Simulation summary

Si$_{\mathrm{As}}$ in K$_{2}$CaMgAs$_{2}$ [No. 115] (on 1 of 8 sublattice sites) was studied in LDA, where its net spin moment of the cell equals 1 μB and its largest spin moment on one atom equals 0.190 μB. Si substituting for P in Na3MgHP2O8 [P-1] (1 in 6) was studied in r²SCAN, where its net spin moment of the cell equals 1 μB and its largest spin moment on one atom equals 0.408 μB. Within r²SCAN, K substituting for Cs in Cs2Co3S4 [C2/m] (1 in 8) is found to have a net spin moment of the cell of 35.99 μB and a largest spin moment on one atom of 2.465 μB. Ge$_{\mathrm{Bi}}$ in Bi$_{6}$TeO$_{12}$ [No. 148] (x_Ge = 16.7%) was studied in MS-PBEl, where its net spin moment of the cell equals 1 μB and its largest spin moment on one atom equals 0.361 μB. Within r2SCAN+D3(BJ)-ATM, Y substituting for Hf in HfGeO4 [I41/a] (1 in 4) is found to have a net spin moment of the cell of 1 μB and a largest spin moment on one atom of 0.121 μB. Within SCAN+rVV10, Cd$_{\mathrm{Ta}}$ in trirutile MgTa$_{2}$O$_{6}$ (on 1 of 8 sublattice sites) (remark: doubtful: the moment doesn't fit the electron count, so bands are partly filled on this k-mesh) is found to have a net spin moment of the cell of 2.779 μB and a largest spin moment on one atom of 0.311 μB. Within r²SCAN, Cu substituting for Ni in MnPdNiAu [I-4m2] (1 in 8) (remark: doubtful: a reported test of magnetic order or of stability may not show what is said of it) is found to have a net spin moment of the cell of 0.385 μB. Pb$_{\mathrm{Ta}}$ in Ba$_{2}$LaTaO$_{6}$ [No. 12] (on 1 of 4 sublattice sites) was studied in MS1, where its net spin moment of the cell equals 1.002 μB and its largest spin moment on one atom equals 0.152 μB. Al substituting for Si in Cs2CoSiO4 [Cmc21] (1 in 4) was studied in PBEsol, where its net spin moment of the cell equals 13 μB and its largest spin moment on one atom equals 2.479 μB. Co$_{\mathrm{Zn}}$ in kesterite-type Cu$_{2}$ZnSnS$_{4}$ (on 1 of 4 sublattice sites) was studied in r²SCAN, where its net spin moment of the cell equals 3 μB and its largest spin moment on one atom equals 2.299 μB. Au$_{\mathrm{Pt}}$ in BaSrPt [No. 216] (on 1 of 8 sublattice sites) was studied in HSE06 (remark: doubtful), where its net spin moment of the cell equals 0.500 μB and its largest spin moment on one atom equals 0.021 μB. Within r²SCAN, Sb$_{\mathrm{Pd}}$ in BaPdCl$_{4}$ [No. 60] (on 1 of 4 sublattice sites) is found to have a net spin moment of the cell of 1 μB and a largest spin moment on one atom of 0.689 μB.